{"compound": "diffusion of the pair of substitutional W and a vacancy on Al sites along the Σ5 (310)[001] symmetric tilt grain boundary in L12 Al3Sc", "method": "RPBE", "remark": "not checked against measurements", "defect segregation energy, E_seg, from the Al3Sc bulk to the boundary (negative for attraction) [eV]": -2.24}
{"compound": "diffusion of the pair of substitutional Ag and a vacancy on Al sites along the coincidence interface of Al3Sc(111) with O-terminated α-quartz SiO2(0001)", "system": "lattices matched 3:4 by surface cells, in-plane rotation 30°, SiO2 lattice strained to fit by 1.7% and 1.7%", "method": "r²SCAN", "remark": "this method missed its lab check; an idealized interface; a lower structure may exist", "defect segregation energy, E_seg, from the Al3Sc bulk to the boundary (negative for attraction) [eV]": -1.83}
{"compound": "diffusion of the interstitial H along the coincidence interface of Al3Sc(111) with N-terminated wurtzite AlN(000-1)", "system": "lattices matched 4:13 by surface cells, in-plane rotation 13.9°, AlN lattice strained to fit by 3.2% and 3.2%", "method": "RPBE", "remark": "the same calculation in r2SCAN missed its lab check; an idealized interface", "defect segregation energy, E_seg, from the Al3Sc bulk to the boundary (negative for attraction) [eV]": -0.92}